Computed values

crystal	symmetry	system	functional	frequency of the lowest Γ-point optical mode (negative values denote imaginary frequencies) [1/cm]
L10 CoPt	P4/mmm	+1% uniaxial strain along [001]	r2SCAN	152.6